DFT results

compound & symmetry & functional & energy of mixing from In2PAs and Ga2PAs in the P-4m2 structure [meV/atom] \\
\hline
InGaPAs & I2₁2₁2₁ & PBE+D4 & 11.12 \\